Simulation summary

Q: What does PBEsol give for AlCu7 in Fm-3m?
A: The N(E) within ~0.2 eV of EF is 0.255 states/eV per atom.

Task: estimate the LDA (VWN) result for δ′-NbN (P = 1.5 GPa).
Answer: N(E) within ~0.2 eV of EF 0.326 states/eV per atom and average vF 4.217 10⁵ m/s

Task: estimate the optPBE-vdW result for RhCaCl6 in R-3.
Answer: N(E) within ~0.2 eV of EF 0.828 states/eV per atom

Q: What does r2SCAN give for Mo2NbTiO6 in R3 (P = 5 GPa)?
A: The N(E) within ~0.2 eV of EF is 0.242 states/eV per atom, the spin polarization around the Fermi energy is -81.58 % and the largest local spin magnetic moment μ_spin is 1.779 μ_B.

Task: estimate the PBEsol+SOC result for CoAu7 in Fm-3m (same cell size and shape as Ir7Co).
Answer: N(E) within ~0.2 eV of EF 0.704 states/eV per atom, largest local spin magnetic moment μ_spin 1.156 μ_B and magnitude of the largest atomic orbital magnetic moment 0.031 μ_B

Task: estimate the PBEsol result for MnFeZrGe2 in I-4m2 (+1% biaxial strain in the (110) plane).
Answer: N(E) within ~0.2 eV of EF 0.660 states/eV per atom, spin polarization around the Fermi energy -27.16 %, largest local spin magnetic moment μ_spin 2.365 μ_B, strain energy per atom 2.673 meV/atom and average in-plane stress (σxx + σyy)/2 (tensile > 0) 2.922 GPa

Task: estimate the BEEF-vdW result for Mg5Sr2Si3 in P4mm.
Answer: N(E) within ~0.2 eV of EF 0.253 states/eV per atom

Q: What does HSE03 give for Pt4Mg2B in Cmmm (remark: doubtful: differences from other cells or methods may come from unequal k-meshes, smearings or other settings)?
A: The N(E) within ~0.2 eV of EF is 0.236 states/eV per atom.

Q: What does HSE06 give for infinite-layer CuSrO2 (-3.6% biaxial strain in (100), no Poisson relaxation)?
A: The N(E) within ~0.2 eV of EF is 0.136 states/eV per atom, the strain energy per atom is 30.31 meV/atom and the average in-plane stress (σxx + σyy)/2 (tensile > 0) is -11.41 GPa.

Task: estimate the LDA result for TlAg2 in Cmcm.
Answer: N(E) within ~0.2 eV of EF 0.275 states/eV per atom

Q: What does HSE03 give for Te in Pm-3m?
A: The N(E) within ~0.2 eV of EF is 0.542 states/eV per atom and the average vF is 16.36 10⁵ m/s.

Task: estimate the r²SCAN+SOC result for InIr4Sr2Ge3 in P-4m2.
Answer: N(E) within ~0.2 eV of EF 0.450 states/eV per atom

Q: What does mBEEF give for HgAsP in I212121?
A: The N(E) within ~0.2 eV of EF is 0.100 states/eV per atom.

Q: What does LDA give for CoFeB2 in Amm2 (+1% isotropic strain within the (100) plane)?
A: The N(E) within ~0.2 eV of EF is 0.663 states/eV per atom, the average vF is 2.078 10⁵ m/s, the spin polarization around the Fermi energy is -37.35 % and the largest local spin magnetic moment μ_spin is 1.088 μ_B.

Q: What does WC give for AlRh3Ce2 in R-3m?
A: The N(E) within ~0.2 eV of EF is 1.529 states/eV per atom.

Task: estimate the HSE06 result for Cu2Fe3Ir3 in Cmmm.
Answer: N(E) within ~0.2 eV of EF 0.353 states/eV per atom, spin polarization around the Fermi energy -24.45 % and largest local spin magnetic moment μ_spin 3.561 μ_B